[HISS] O vacancy near the interface of SiO2-on-Si(001) (structure model 3), 5.6 Å into the a-SiO2 from interface 1 (remark: one site in one model; shallow levels aren't counted; includes a wider rearrangement of the stack): stable defect charge at EF − EV = 0, with EV that of Si = 2 e, stable defect charge at the n-type limit of the Si gap (EF = E_CBM) = 0.00 e
[TASK] O vacancy near the interface of HfO2/SiO2 on the (001) surface of Si, interface 3 (2nd SiO2/HfO2) + 4.6 Å into a-HfO2, site with 3 bonded Hf (remark: one site in one model; shallow levels aren't counted; includes a wider rearrangement of the stack; a lower structure may be missing): stable defect charge at EF − EV = 0, with EV that of Si = 2 e, stable defect charge at the n-type limit of the Si gap (EF = E_CBM) = 0.00 e